DFT results

| crystal | symmetry | theory | valence-band Nv*K* at the HSE06 level | HSE06 hole effective mass along the lightest direction [m_e] | HSE06 minimum direct VB1–VB2 splitting near the VBM [eV] | assured hole complexity factor calculated with the HSE06 hybrid functional | assured m*_DOS,h (HSE06) [m_e] |
|---|---|---|---|---|---|---|---|
| K₆NaMg₇H₈F₁₃ | Cm | HSE06 hybrid DFT | 1.8 | 0.64 | 0.72 | 1.8 | 2.30 |